formula & space group & method & result \\
\hline
Rb2BaPbBr6 & P21/c & r2SCAN+rVV10 & Pb 6p orbital occupancy per atom 1.4; Br 4p orbital occupancy per atom 5.7; barycentre of the filled part of the Br 4p band referenced to the valence band edge E$_v$ -1.24 eV \\
potassium tantalum selenide (K$_3$TaSe$_4$) & Pnma & r2SCAN+rVV10 & energy above the ground-state hull 0.0 meV/atom; energy of cohesion 4.06 eV per atom; crystallographic density D$_x$ 4.00 g/cm^3; formation energy per atom including spin-orbit coupling -1.325 eV per atom \\
rubidium sodium copper bromide (RbNaCuBr$_4$) & P-1 & r2SCAN+rVV10 shifted to the HSE06 gap & static index of refraction (electronic only) 2.02; ε$_∞$ 4.07; real refractive index (589 nm) 2.21; long-wavelength birefringence 0.514; double refraction for 589 nm light 1.200; direct absorption onset at α = 1 μm⁻¹ 1.85 eV \\
Bi3As & R3m & r2SCAN+rVV10 & interband ε$_2$ at 0.5 eV 90; interband ε$_2$ at 0.75 eV 64; interband ε$_2$ at 1 eV 55; interband ε$_2$ at 1.25 eV 59; interband ε$_2$ at 1.5 eV 55; interband ε$_2$ at 2 eV 48 \\
Ti$_2$Pt$_9$Cu intermetallic & P4/mmm & r2SCAN & Bader partial charge averaged over Ti sites 1.70 e; Bader partial charge averaged over Pt sites -0.43 e; Bader partial charge averaged over Cu sites 0.45 e \\
ZrPd$_8$ intermetallic & I4/mmm & r2SCAN & volume-normalised absorption cross-section of a small spherical particle in water over 400–700 nm 13 μm²/μm³; volume-normalised absorption cross-section of a small spherical particle in water over 700–1350 nm 4.9 μm²/μm³ \\
Li2Ba2USe5 & C2/m & HSE06 & calculated energy band gap 2.19 eV \\
Li$_8$CdTl$_3$ intermetallic & Cm & r2SCAN & Bader partial charge averaged over Li sites 0.85 e; Bader partial charge averaged over Cd sites -1.50 e; Bader partial charge averaged over Tl sites -1.76 e \\
K2Ca4USi4O16 & P-1 & r2SCAN & elastic constant C$_{44}$ 43.2 GPa; elastic constant C$_{55}$ 20.9 GPa; elastic constant C$_{66}$ 46.9 GPa; elastic constant C$_{14}$ -6.5 GPa; elastic constant C$_{15}$ -0.2 GPa; elastic constant C$_{16}$ -6.1 GPa \\
Ba3Y2WO9 & P-3m1 & r2SCAN & m$_e$* in the ab plane 1.0 m0; electron effective mass along [001] 1.6 m0 \\
Ag$_3$NpI$_2$Br$_6$ & C2/m & r2SCAN+U & Bader volume averaged over Ag sites 20.2 Å³; Bader volume averaged over Np sites 19.7 Å³; Bader volume averaged over I sites 42.5 Å³; Bader volume averaged over Br sites 35.9 Å³ \\
CoSbF5 & C2/c & r2SCAN+U & energy above the ground-state hull 68 meV/atom; crystallographic density D$_x$ 4.89 g/cm^3; formation energy per atom including spin-orbit coupling -2.365 eV per atom \\
Ca$_4$Au$_3$ intermetallic & R-3m & r2SCAN & Bader volume averaged over Ca sites 15.6 Å³; Bader volume averaged over Au sites 41.2 Å³ \\
Gd3Am2O10 & C2/m & r2SCAN & enthalpy of formation -3.10 eV per atom \\
GaNb(PO$_4$)$_2$(SO$_4$) & Cc & r2SCAN + SOC & VB spin splitting 0.00 meV; conduction-band spin splitting 0.00 meV \\
LiFeInF6 & P42nm & HSE06 & calculated smallest direct gap 2.81 eV \\
lanthanum scandium zinc oxide (La$_2$ScZnO) & P4/mmm & r2SCAN & μ_La 0.07 μB; μ_Sc 0.16 μB \\
lanthanum indium sulfide (La$_5$InS$_8$) & I-4 & r2SCAN & m$_h$ (∥ ab) 0.75 m0; m$_h$* (∥ c) 1.5 m0 \\
La$_4$MnSi$_3$O$_{13}$ & P6$_3$ & HSE06 & calculated energy band gap 5.55 eV \\
ScRu$_3$Ga$_2$ intermetallic & Cmmm & r2SCAN & zz component of the Sc electric-field-gradient tensor in its principal axis system -1.10 ×10²¹ V/m²; EFG asymmetry parameter η at the Sc site 0.71; Sc quadrupolar coupling constant C$_Q$ (absolute value) 5.83 MHz; highest Sc NQR frequency 1.18 MHz; zz component of the Ga electric-field-gradient tensor in its principal axis system -2.18 ×10²¹ V/m²; EFG asymmetry parameter η at the Ga site 0.51 \\
PtZn$_2$ intermetallic & Cmcm & r2SCAN & interband ε$_2$ at 3 eV 8.5; interband ε$_2$ at 5 eV 8.4 \\
V$_2$Pd$_9$Bi intermetallic & P4/mmm & r2SCAN & distance between nearest palladium atoms 2.73 angstrom; d$_{NN}$(V–Pd) 2.74 angstrom; d$_{NN}$(Pd–Bi) 2.80 angstrom \\
V$_4$Mo$_2$Cr$_3$ intermetallic & P-3m1 & r2SCAN & distance between nearest chromium atoms 2.55 angstrom; d$_{NN}$(V–Cr) 2.57 angstrom; d$_{NN}$(V–Mo) 2.57 angstrom \\
Sm2Fe17H3 & R-3m & r2SCAN & Bader partial charge averaged over Sm sites 1.53 e; Bader partial charge averaged over Fe sites -0.09 e; Bader partial charge averaged over H sites -0.52 e \\
Rb2Zn3(P2O7)2 & P21 & r2SCAN & splitting of the top two valence bands 0.00 eV \\
Rh$_2$InSn intermetallic & P4/mmm & r2SCAN & enthalpy of formation -0.42 eV per atom \\
Sr$_4$Al$_6$O$_{12}$Se & I-43m & r2SCAN & Pugh ratio (K/G) 2.54; compressional wave velocity 6.46 km s⁻¹; transverse acoustic velocity 3.28 km s⁻¹; average elastic wave velocity v$_m$ 3.68 km s⁻¹; T$_D$ 421 K; lower limit of lattice thermal conductivity 1.1 W/m·K \\
Rb2AgMoBr6 & R-3m & r2SCAN+U+rVV10 & average volume per atom 31.5 Å³/atom \\
C16H24CoKO10 & R3 & r2SCAN+rVV10 & d$_{NN}$(H–C) 1.10 angstrom; d$_{NN}$(C–O) 1.16 angstrom; d$_{NN}$(Co–C) 1.74 angstrom; d$_{NN}$(K–O) 2.80 angstrom \\
C$_3$H$_7$NS & P2$_1$2$_1$2$_1$ & r2SCAN+rVV10 & Bader partial charge averaged over C sites 0.27 e; Bader partial charge averaged over H sites 0.07 e; Bader partial charge averaged over N sites -1.29 e; Bader partial charge averaged over S sites -0.03 e \\
La2ScZrPt2 & Ibam & r2SCAN & d$_{NN}$(Zr–Pt) 2.70 angstrom; d$_{NN}$(Sc–Pt) 2.75 angstrom; d$_{NN}$(La–Pt) 2.89 angstrom \\
bismuth tin selenide (Bi$_2$Sn$_4$Se$_7$) & C2/m & r2SCAN+rVV10 & Bader partial charge averaged over Bi sites 1.09 e; Bader partial charge averaged over Sn sites 0.93 e; Bader partial charge averaged over Se sites -0.84 e \\